Computed values

r²SCAN+rVV10 gives BiSbTe3 (space group R3m) an energy released on O2 uptake of 4.40 eV per molecule and a gravimetric O2 uptake in the first step of 3.4 %.
DFT-r2SCAN gives layered LiRhO2 a mass per unit volume of 6.27 g/cm3, an energy relative to competing phases of -15 meV per atom and a cohesive energy of the solid of 4.60 eV/atom.
DFT-r2SCAN predicts that CeCuSi (space group P6_3/mmc) has a formation enthalpy of -0.64 eV/atom.
DFT-HSE06 predicts that CuZn2GaTe4 (space group I-42m) has a calculated Eg^dir of 1.70 eV.
DFT-r2SCAN gives Sr3Au8 (space group Immm) a compression modulus of 64 GPa.
DFT-r2SCAN gives V3Mo2B6 (space group Cmmm) a formation enthalpy of -0.73 eV/atom.
DFT-r2SCAN predicts that SmCuO2 (space group R-3m) has a compression modulus of 123 GPa.
the RPA on the bulk modulus (on r²SCAN's orbitals) predicts that HfMoN (space group P4/nmm) has a B_RPA of 269 GPa.
DFT-r2SCAN predicts that the (11-20) Mg2Rh3Bi surface (space group P-3m1) has a work function φ of 4.35 eV.
DFT-r2SCAN predicts that Ti5Nb3 (space group Pmm2) has a cell volume per atom of 17.7 Å3/atom.
r²SCANh gives Ba2CoReO6 (space group Fm-3m) a formation enthalpy of -2.38 eV/atom.
DFT-r2SCAN gives K2Se2 (space group P-62m) a compression modulus of 17 GPa.
DFT-r2SCAN gives Er3Ag2Ga9 (space group Immm) a formation enthalpy of -0.47 eV/atom.
DFT-r2SCAN predicts that TiSn2O6 (space group P42/mnm) has a mass per unit volume of 6.10 g/cm3, an energy relative to competing phases of 33 meV per atom and a cohesive energy of the solid of 5.46 eV/atom.
r²SCAN+rVV10 predicts that La3PN5 (space group P3m1) has a formation enthalpy of -1.26 eV/atom.
DFT-r2SCAN gives the (111) surface of antiperovskite MgCo3C (space group Pm-3m) a work function φ of 4.61 eV.